{"compound": "Rb2ZnF6", "space_group": "Fm-3m", "method": "PBEsol, harmonic", "softest optical mode frequency at q = 0 in GGA-PBEsol (negative if unstable) [cm-1]": 74, "highest Γ-point phonon frequency without LO-TO splitting (PBEsol) [cm-1]": 489, "PBEsol frequency of the softest cell-doubling mode (negative values denote imaginary modes) [cm-1]": 37, "most negative imaginary-mode wavenumber calculated with the PBEsol functional (0 if none) [cm-1]": 0, "maximum lattice vibrational frequency at the PBEsol level [cm-1]": 496, "average phonon wavenumber in GGA-PBEsol [cm-1]": 200}
{"compound": "LuCuSi", "space_group": "P-6m2", "method": "PBEsol, harmonic", "softest optical mode frequency at q = 0 in GGA-PBEsol (negative if unstable) [cm-1]": 136, "highest Γ-point phonon frequency without LO-TO splitting (PBEsol) [cm-1]": 356, "PBEsol frequency of the softest cell-doubling mode (negative values denote imaginary modes) [cm-1]": -30, "most negative imaginary-mode wavenumber calculated with the PBEsol functional (0 if none) [cm-1]": -30, "maximum lattice vibrational frequency at the PBEsol level [cm-1]": 368}
{"compound": "LaPt2CdIn", "space_group": "I-4m2", "system": "element: La", "method": "PBEsol, harmonic", "softest optical mode frequency at q = 0 in GGA-PBEsol (negative if unstable) [cm-1]": 59, "highest Γ-point phonon frequency without LO-TO splitting (PBEsol) [cm-1]": 165, "PBEsol frequency of the softest cell-doubling mode (negative values denote imaginary modes) [cm-1]": 24, "most negative imaginary-mode wavenumber calculated with the PBEsol functional (0 if none) [cm-1]": 0, "maximum lattice vibrational frequency at the PBEsol level [cm-1]": 192, "average phonon wavenumber in GGA-PBEsol [cm-1]": 99}
{"compound": "MgGa", "space_group": "Pm-3m", "method": "PBEsol, harmonic", "softest optical mode frequency at q = 0 in GGA-PBEsol (negative if unstable) [cm-1]": 202, "highest Γ-point phonon frequency without LO-TO splitting (PBEsol) [cm-1]": 202, "PBEsol frequency of the softest cell-doubling mode (negative values denote imaginary modes) [cm-1]": 16, "largest-magnitude imaginary phonon wavenumber from PBEsol (written as a negative number, 0 if there is none) [cm-1]": 0, "maximum lattice vibrational frequency at the PBEsol level [cm-1]": 244, "average phonon wavenumber in GGA-PBEsol [cm-1]": 142}
{"compound": "HfAuAl", "space_group": "F-43m", "system": "element: Au", "method": "PBEsol, harmonic", "softest optical mode frequency at q = 0 in GGA-PBEsol (negative if unstable) [cm-1]": 163, "highest Γ-point phonon frequency without LO-TO splitting (PBEsol) [cm-1]": 259, "PBEsol frequency of the softest cell-doubling mode (negative values denote imaginary modes) [cm-1]": 72, "most negative imaginary-mode wavenumber calculated with the PBEsol functional (0 if none) [cm-1]": 0, "maximum lattice vibrational frequency at the PBEsol level [cm-1]": 294, "average phonon wavenumber in GGA-PBEsol [cm-1]": 171}